rhombohedral LaZnAsN [R3m, No. 160], (11-20) face, 7.9 Å slab | HSE06 (remark: doubtful: it includes the strain energy of another functional's geometry) | surface energy 0.75 J/m²
cubic Sr2AgBi [Fm-3m, No. 225], (110) face, 11.2 Å slab | TM (remark: doubtful: it includes the strain energy of another functional's geometry) | surface energy 0.63 J/m²
orthorhombic Mn2Rh3Si [Cmmm, No. 65], (010) face, 12.6 Å slab | MACE-MPA-0 (machine-learned potential) | surface energy 1.86 J/m²
Hg3S2Se [Cmc21], (010) surface, 3.6 Å film | PBEsol | surface energy 0.16 J/m²
marcasite-type OsTe2, (100) face, 21.1 Å slab | SCAN (remark: doubtful: it includes the strain energy of another functional's geometry) | surface energy 1.78 J/m²
hexagonal V2GaC [P63/mmc, No. 194], (10-10) face, 5.0 Å slab | r2SCAN | surface energy 2.81 J/m²
tetragonal BaAgGaGe2 [I-4m2, No. 119], (100) face, 6.9 Å slab | optB86b-vdW (remark: doubtful: it includes the strain energy of another functional's geometry) | surface energy 0.80 J/m²
monoclinic Pd8InAl2 [C2/m, No. 12], (100) face, 12.9 Å slab | HSE06 (remark: doubtful: it includes the strain energy of another functional's geometry) | surface energy 1.59 J/m²
tetragonal NbVB [I4/mmm, No. 139], (100) face, 4.9 Å slab | HSE06 (remark: doubtful: it includes the strain energy of another functional's geometry) | surface energy 3.59 J/m²
Hf3Zr3GaBi2 [P-62m], (10-10) surface, 6.6 Å film | HSE06 (remark: doubtful: it includes the strain energy of another functional's geometry) | surface energy 1.53 J/m²
CaPdIn2 [Cmcm], (001) surface, 15.5 Å film | r²SCAN+SOC (remark: doubtful: it includes the strain energy of another functional's geometry) | surface energy 1.14 J/m²
tetragonal Sr3YZn4 [P4/mmm, No. 123], (110) face, 7.9 Å slab | PBEsol | surface energy 0.75 J/m²
tetragonal HfPtPd2 [I4/mmm, No. 139], (100) face, 9.9 Å slab | r²SCAN+D3(BJ) | surface energy 2.57 J/m²
orthorhombic La2CoPtGe4 [Amm2, No. 38], (110) face, 7.6 Å slab | PBEsol | surface energy 1.34 J/m²
orthorhombic Ba3CaMg [Cmcm, No. 63], (001) face, 6.2 Å slab | r2SCAN | surface energy 0.32 J/m²
tetragonal Ca3Al2O6 [I4/mmm, No. 139], (101) face, 7.2 Å slab | LDA (remark: doubtful: it includes the strain energy of another functional's geometry) | surface energy 1.18 J/m²
tetragonal Ta3Mo3C4 [P4mm, No. 99], (110) face, 8.8 Å slab | SG4 (remark: doubtful: it includes the strain energy of another functional's geometry) | surface energy 2.00 J/m²
tetragonal ordered In0.4Ga0.2Al0.4Sb [I-4m2, No. 119], (100) face, 4.5 Å slab | PBEsol | surface energy 0.46 J/m²
cubic TiTaNbIr [F-43m, No. 216], (110) face, 8.9 Å slab | r²SCAN+SOC (remark: doubtful: it includes the strain energy of another functional's geometry) | surface energy 2.54 J/m²
YScSb2 [P-3m1], (11-20) surface, 12.6 Å film | PBEsol | surface energy 1.09 J/m²
rhombohedral Ti3NbC2N2 [R3m, No. 160], (11-20) face, 6.1 Å slab | HSE06 (remark: doubtful: it includes the strain energy of another functional's geometry) | surface energy 3.22 J/m²
Ti3Nb2Ru5 [P2/m], (110) surface, 8.4 Å film | HSE06 (remark: doubtful: it includes the strain energy of another functional's geometry) | surface energy 2.82 J/m²
hexagonal Sr2RuGa3 [P63/mmc, No. 194], (10-10) face, 9.9 Å slab | r2SCAN | surface energy 0.71 J/m²
tetragonal BaNiGa3 [I4mm, No. 107], (100) face, 11.0 Å slab | PBEsol | surface energy 0.89 J/m²